Simulation summary

| formula | case | theory | remark | vacuum level step across the film (positive-polarization side minus negative-polarization side) [eV] |
|---|---|---|---|---|
| freestanding (101)-oriented Hf₀.₅Zr₀.₅O₂ thin film 8 cation layers thick, cut from the ferroelectric orthorhombic Pca2_1 phase | polar axis along c, alternating Hf and Zr planes, 3 H₂O adsorbed per 37 Å² surface cell on each side | LDA on r2SCAN+rVV10 geometries | not checked against measurements; it may have no barrier to the lower form; sensitive to the arrangement of H; only metastable | -2.66 |
| freestanding (011)-oriented HfO₂ thin film 8 cation layers thick, cut from the ferroelectric orthorhombic Pca2_1 phase | c as the polar axis, biaxial strain of +3%, OH⁻/H⁺ adsorbed on the positive/negative polar surfaces, 1 each per 39 Å² | HSE06 on r2SCAN+rVV10 geometries | not checked against measurements; sensitive to the arrangement of H | 1.99 |
| a free-standing (011) film of 12 cation layers cut from polar orthorhombic (Pca21) ZrO2 | polar axis c, with 1 × (OH⁻ added on the positive face and H⁺ added on the negative face) per 38 Å² cell | r2SCAN+rVV10 | not checked against measurements; sensitive to the arrangement of H | 1.25 |